First-principles data

cubic ordered MgS0.25Se0.75 (Pm-3m, no. 221), -0.8% uniaxial strain along [110] / PBEsol (remark: without LO-TO splitting) / highest Γ-point phonon frequency 248 cm⁻¹
trigonal Ge3PbSiSn7 (P3m1, no. 156), at 4.5 GPa / PBEsol (remark: without LO-TO splitting) / highest Γ-point phonon frequency 337 cm⁻¹
orthorhombic Al3TaW2 (Cmmm, no. 65) / PBEsol (remark: without LO-TO splitting) / highest Γ-point phonon frequency 345 cm⁻¹
rhombohedral ordered Mg0.2Cd0.8Se (R3m, no. 160), -1.2% biaxial strain in the (0001) plane / PBEsol (remark: without LO-TO splitting) / highest Γ-point phonon frequency 299 cm⁻¹
monoclinic Cd2CsKPo2S (Cm, no. 8) / HSE06 (remark: without LO-TO splitting) / highest Γ-point phonon frequency 308 cm⁻¹
Cr3Si (Pm-3n) / HSE06 (remark: without LO-TO splitting) / highest Γ-point phonon frequency 440 cm⁻¹
Zr2SnN (R3m) / PET-OMat-S (machine-learned potential) (remark: without LO-TO splitting) / highest Γ-point phonon frequency 463 cm⁻¹
orthorhombic AuLaSe2 (Pnnm, no. 58) / PBEsol (remark: without LO-TO splitting) / highest Γ-point phonon frequency 225 cm⁻¹
orthorhombic CuO3V (Cmcm, no. 63) / HSE06 (remark: without LO-TO splitting) / highest Γ-point phonon frequency 1041 cm⁻¹
tetragonal Ag2AlS4Sb (I-4, no. 82) / BEEF-vdW (remark: without LO-TO splitting) / highest Γ-point phonon frequency 387 cm⁻¹
orthorhombic ordered Sc0.25Ga0.5Al0.25N (Cmmm, no. 65), +3% biaxial strain in the (010) plane / PET-MAD-S 1.6 (machine-learned potential) (remark: without LO-TO splitting) / highest Γ-point phonon frequency 712 cm⁻¹
tetragonal LaLuO8V2 (I-4m2, no. 119), +1% biaxial strain in the (001) plane / PBEsol (remark: without LO-TO splitting) / highest Γ-point phonon frequency 887 cm⁻¹
orthorhombic BaPb3Se4 (Cmmm, no. 65) / r²SCAN (remark: without LO-TO splitting) / highest Γ-point phonon frequency 153 cm⁻¹
cubic H6RuSr2 (Fm-3m, no. 225), +2% biaxial strain in the (001) plane / r²SCAN (remark: without LO-TO splitting) / highest Γ-point phonon frequency 1776 cm⁻¹
rock-salt SnSe (Fm-3m) / PBEsol (remark: doubtful; without LO-TO splitting) / highest Γ-point phonon frequency 38 cm⁻¹
tetragonal RuTi2Zn (P4/mmm, no. 123), +2% uniaxial strain along [001] / PBEsol (remark: without LO-TO splitting) / highest Γ-point phonon frequency 303 cm⁻¹
orthorhombic CaCd3O4 (Pmmm, no. 47) / HSE06 (remark: without LO-TO splitting) / highest Γ-point phonon frequency 452 cm⁻¹
tetragonal ordered HfSnSe0.5S0.5 (P4mm, no. 99) / LDA (remark: without LO-TO splitting) / highest Γ-point phonon frequency 280 cm⁻¹
cubic As3BiGa4 (P-43m, no. 215) / HSE06 (remark: without LO-TO splitting) / highest Γ-point phonon frequency 248 cm⁻¹
Sr2MnO3 (Immm), +1% uniaxial strain along [010] / rigid-ion Morse (force field) (remark: doubtful: it relaxed to a cell whose proportions differ from the given one's by over 8%; without LO-TO splitting) / highest Γ-point phonon frequency 549 cm⁻¹
CY2 electride, +1.5% shear strain between [11-20] and [1-100] / r²SCAN (remark: without LO-TO splitting) / highest Γ-point phonon frequency 402 cm⁻¹
rhombohedral ordered Cd0.75Hg0.25S0.5Se0.5 (R3m, no. 160), +3% biaxial strain in the (10-10) plane / HSE06 (remark: without LO-TO splitting) / highest Γ-point phonon frequency 275 cm⁻¹
trigonal Mo3S3Se2Te (P3m1, no. 156) / BEEF-vdW (remark: without LO-TO splitting) / highest Γ-point phonon frequency 434 cm⁻¹
orthorhombic AuPtVW (Pmmm, no. 47) / r²SCAN (remark: without LO-TO splitting) / highest Γ-point phonon frequency 219 cm⁻¹